1. C1 Si1 (P63/mmc): PET-OMAD-S (machine-learned potential) total energy with respect to the P63mc structure 725.6 meV atom⁻¹